tetragonal Sr3Ti2RuO9 (P4/mmm, no. 123) by LDA → density of states within about 0.4 eV of the Fermi level 0.236 states/eV per atom, largest spin moment on one atom 0.001 μB
rhombohedral ZrTa6C7 (R-3m, no. 166), under an applied pressure of 8 GPa by r²SCAN → density of states within about 0.4 eV of the Fermi level 0.274 states/eV per atom
tetragonal Ru4RhCoAl6 (P4mm, no. 99), (001) in-plane biaxial strain of +0.75% by WC → density of states within about 0.4 eV of the Fermi level 0.551 states/eV per atom
trigonal CrTiNbN3 (P3m1, no. 156) by LDA (remark: doubtful) → density of states within about 0.4 eV of the Fermi level 0.818 states/eV per atom
hexagonal CaMnN2 (P6_3/mmc, no. 194), ferromagnetic by PBE → density of states within about 0.4 eV of the Fermi level 0.156 states/eV per atom, spin polarisation near the Fermi level 6.90 %, largest spin moment on one atom 2.840 μB
Pt4ZrSe10 (P-3m1) by PBE → density of states within about 0.4 eV of the Fermi level 0.216 states/eV per atom
orthorhombic ordered Hf0.25Zr0.75Se2 (Cmmm, no. 65) by PBEsol → density of states within about 0.4 eV of the Fermi level 0.592 states/eV per atom
monoclinic In3Ag5O4 (C2/m, no. 12), under an applied pressure of 6 GPa by LDA → density of states within about 0.4 eV of the Fermi level 0.316 states/eV per atom
tetragonal Bi2Sr2MgCu2O8 (I4/mmm, no. 139), under an applied pressure of 3 GPa by PBE+D3(BJ) (remark: doubtful) → density of states within about 0.4 eV of the Fermi level 0.163 states/eV per atom
orthorhombic PdSbI (Pca2_1, no. 29), (001) in-plane biaxial strain of -4.5% by rev-vdW-DF2 → density of states within about 0.4 eV of the Fermi level 0.516 states/eV per atom, energy relative to the unstrained cell 24.74 meV/atom, mean in-plane stress, positive in tension -3.315 GPa
rhombohedral MgNiFe4O8 (R3m, no. 160), under biaxial strain of -2.4% in the (0001) plane, other dimensions fixed by PBEsol (remark: not the ground state; doubtful: the cells may be in different spin or electronic states, so their differences needn't come from the stated change) → density of states within about 0.4 eV of the Fermi level 0.598 states/eV per atom, spin polarisation near the Fermi level -93.89 %, largest spin moment on one atom 3.280 μB, energy relative to the unstrained cell 17.70 meV/atom, mean in-plane stress, positive in tension -12.30 GPa
trigonal V2W2SSe7 (P3m1, no. 156), in the Nb2W2SSe7 lattice by r²SCAN+D3(BJ)-ATM → density of states within about 0.4 eV of the Fermi level 0.151 states/eV per atom, spin polarisation near the Fermi level -10.10 %, largest spin moment on one atom 1.036 μB
trigonal MoReS2Se2 (P3m1, no. 156) by PBE → density of states within about 0.4 eV of the Fermi level 0.459 states/eV per atom, spin polarisation near the Fermi level 5.72 %, largest spin moment on one atom 0.253 μB
tetragonal In (I4/mmm, no. 139) by PBE (remark: doubtful: the k-mesh, or the interpolation on it, may be too coarse) → density of states within about 0.4 eV of the Fermi level 0.527 states/eV per atom
Sm-123 (Ba2SmCu3O7) by PBEsol → density of states within about 0.4 eV of the Fermi level 0.660 states/eV per atom, spin polarisation near the Fermi level 55.01 %, largest spin moment on one atom 4.890 μB
hexagonal Ta2NbN3 (P-62c, no. 190) by PBE → density of states within about 0.4 eV of the Fermi level 0.112 states/eV per atom
Au4In7Sb (Amm2), at 1 GPa by LDA → density of states within about 0.4 eV of the Fermi level 0.310 states/eV per atom
rhombohedral Li8VO6 (R-3, no. 148) by TPSS (remark: doubtful) → density of states within about 0.4 eV of the Fermi level 0.204 states/eV per atom, spin polarisation near the Fermi level 99.74 %
monoclinic TiW2NbO8 (P2/m, no. 10), (010) in-plane biaxial strain of +3% by PBEsol → density of states within about 0.4 eV of the Fermi level 0.461 states/eV per atom, energy relative to the unstrained cell 28.39 meV/atom, mean in-plane stress, positive in tension 13.62 GPa
orthorhombic Nb2WTaO8 (Pmmm, no. 47), in the Nb2WVO8 lattice by PBE → density of states within about 0.4 eV of the Fermi level 0.489 states/eV per atom
trigonal Bi3Te2O (P-3m1, no. 164) by PBE+D3(BJ) → density of states within about 0.4 eV of the Fermi level 0.337 states/eV per atom, shear modulus (Hill average) 15.23 GPa, Young's modulus (Hill average) 41.64 GPa, elastic constant C11 78.51 GPa, elastic constant C12 57.38 GPa, elastic constant C13 30.50 GPa
SrAl3Ga (Cccm) by PBE+D3(BJ) → density of states within about 0.4 eV of the Fermi level 0.259 states/eV per atom
orthorhombic NbWMo2S8 (Pmm2, no. 25), (010) in-plane biaxial strain of -2% by GFN1-xTB (tight binding) (remark: doubtful: it relaxed to a cell whose proportions differ from the given one's by over 8%) → density of states within about 0.4 eV of the Fermi level 0.279 states/eV per atom, energy relative to the unstrained cell 7.848 meV/atom, mean in-plane stress, positive in tension -3.979 GPa
orthorhombic CoNi3Si4 (Pmc2_1, no. 26) by PBEsol → density of states within about 0.4 eV of the Fermi level 0.301 states/eV per atom